{"formula": "reaction Rh(acac)(cod)* → Rh(acac)* + cod* on Rh(211) precovered with 5.6 Al per nm²", "case": "1.78 nm² cell, acac: acetylacetonate, cod: 1,5-cyclooctadiene", "xc": "harmonic transition-state theory on RPBE//rev-vdW-DF2", "remark": "may be too fast, as any rise to the separated fragments isn't counted", "log10 of the reaction probability per incident gas molecule at 300 °C": -8.9}
{"formula": "amorphous In-Ga-Zn oxide (In:Ga:Zn = 3:2:1)", "case": "O atom (bonded to 1 In and 2 Ga at 1.81 to 2.09 Å), defect-free, quenched sample 4", "xc": "r²SCAN", "remark": "such values missed their lab check; a learned potential made the glass", "C_Q (e²qQ/h) of ¹⁷O [MHz]": 6.41, "electric field gradient asymmetry parameter": 0.42}
{"formula": "F-43m GaAs with [Tl_Ga] = 1.4×10²¹ cm⁻³ (6.25% of Ga sites)", "case": "periodic array of neutral dopants, at the undoped r2SCAN lattice, no spin-orbit coupling", "xc": "LAK on r2SCAN geometries", "remark": "not checked against measurements", "ratio of free-carrier concentration in the host bands to dopant concentration": 0.00}
{"formula": "GaSb", "sg": "F-43m", "case": "under a constant hydrostatic tension of 2 GPa, in shear on (111) along [11-2], other stresses relaxed, stress and strain counted from the hydrostatic state", "xc": "r²SCAN", "bond distance r_Ga–Sb (bond with the largest elongation, shear strain 38.5%) [Å]": 2.795, "bond distance r_Ga–Sb (bond with the largest elongation, shear strain 42%) [Å]": 2.806, "bond distance r_Ga–Sb (bond with the largest elongation, shear strain 45.5%) [Å]": 2.819}
{"formula": "O interstitial in an amorphous Ga-Zn mixed oxide (Ga:Zn = 5:1 by moles of metal)", "case": "at a site where it rests at charge 0 as a peroxide ion, with O bonded to Ga at 2.00 Å, Zn at 2.32 Å, and O bonded to Ga at 1.89 Å, Ga at 1.93 Å, Fermi level at the conduction band minimum, against ½O2", "xc": "HSE06 (relaxed in HSE06)", "remark": "a learned potential made the glass; not checked against measurements, and a related check on crystals missed; one site in one model", "defect formation energy, q = -1 [eV]": -0.54, "defect formation energy, q = -2 [eV]": -2.60}
{"formula": "initially bare Cu(111), then modified (added O: 1.5 per nm²)", "case": "recoil ejection of Cu from the surface, kick along the outward normal to the Cu atom, which has 9 Cu-Cu and 1 Cu-O bonds to the surface and lies 1.09 Å below the highest atom, 0.66 nm² cell at 0 K, one trajectory after a recoil of 6.243 eV", "xc": "r2SCAN molecular dynamics", "outward z-displacement of Cu at time 114.45 fs [Å]": 3.50, "outward z-displacement of Cu at time 156.45 fs [Å]": 4.01}
{"formula": "dissociation of adsorbed CH3CH(CH3)OH into adsorbed CH3C(CH3)OH and H on (CH3)3CN-precovered Mo(110) (2.9 (CH3)3CN per nm²)", "case": "1.75 nm² cell", "xc": "harmonic transition-state theory on optB88-vdW//rev-vdW-DF2", "remark": "the same calculation in rev-vdW-DF2 missed its lab check on clean surfaces' barriers; may be too fast, as any rise to the separated fragments isn't counted", "base-10 logarithm of the forward reaction rate constant in s⁻¹ at 200 °C": -1.4, "base-10 logarithm of the forward reaction rate constant in s⁻¹ at 300 °C": 0.9, "base-10 logarithm of the forward reaction rate constant in s⁻¹ at 400 °C": 2.6, "decadic logarithm of the reactive sticking coefficient at 300 °C in the absence of blocking by the layer": -11.0}
{"formula": "β-Ga2O3", "case": "defect pair of an O-site vacancy and S at the O position, in its lowest form at each charge", "xc": "r²SCAN", "remark": "the pair may not be bound; not checked against measurements", "ΔV_rel (q = +4, EF = EV) [Å3]": 14.8, "relaxation volume at charge +4, Fermi level at the bottom of the conduction band [Å3]": 43.7, "∂E^f/∂ε_biax, (001) plane, tensile ε > 0, q = +4, EF = VBM [meV/%]": -72, "rate of change of formation energy with axial tensile strain, stress applied along [100] only, charge +4, electron chemical potential at the valence band maximum [meV/%]": 55}